First-principles data

crystal & space group & case & theory & remark & result \\
\hline
InHOSe & P21/m & - & SevenNet-0 (machine-learned potential) & - & bulk modulus 36 GPa \\
ScAuLiAl & No. 216 & - & DFT-HSE06 & - & lowest optical phonon at the zone centre (negative if imaginary) 176.2 cm⁻¹ \\
Lu2IrCo & No. 123 & at a pressure of 2.5 GPa & vdW-DF-cx & doubtful: the k-mesh, or the interpolation on it, may be too coarse & density of states within about 0.2 eV of the Fermi level 0.427 states/eV per atom \\
ordered Ta2Se0.25S0.75 & No. 107 & at a pressure of 6 GPa & rev-vdW-DF2 & - & volume 16.6 Å³/atom \\
Ba2Ag2HfS5 & No. 12 & - & PET-MAD-S 1.6 (machine-learned potential) & - & formation energy -1.63 eV/atom \\
Ni3Cu3Ga2 & Pmmm & - & r²SCAN+rVV10 & - & volume 11.4 Å³/atom \\
1T-NbSe2 & - & uniaxially strained by -2.4% along [1-100] & HSE06+D3(BJ) & - & density of states within about 0.2 eV of the Fermi level 0.473 states/eV per atom; mean Fermi velocity 5.693 10⁵ m/s \\
Mg2Sc2Ti & No. 139 & [001], [110] shear strain component = +1.5% & MVS & - & density of states within about 0.2 eV of the Fermi level 0.599 states/eV per atom \\
PtHgF6 & No. 148 & in the unit cell of NiHgF6 & DFT-HSE06 & - & theoretical smallest direct gap 3.889 eV \\
KLaZr2O6 & Amm2 & - & DFT-r2SCAN & - & theoretical smallest direct gap 4.084 eV \\
Cu2Ag3Sn & Cmmm & - & DFT-PBEsol & - & lowest optical phonon at the zone centre (negative if imaginary) 76.77 cm⁻¹ \\
Ba2SO & No. 51 & ordered P2/m structure with 50% unlike-atom pairs & SevenNet-l3i5 (machine-learned potential) & - & volume 27.1 Å³/atom \\